First-principles data

At the BEEF-vdW against the same mixture level, Ni3Be2Si4 (space group P-3m1, trigonal) (compare: mixture) shows a reaction energy for formation from competing phases with the BEEF-vdW functional of 67 meV/atom. At the BEEF-vdW against the same mixture level, ScRh6P4 (space group P-6, hexagonal) (compare: mixture) shows a reaction energy for formation from competing phases with the BEEF-vdW functional of 27 meV/atom.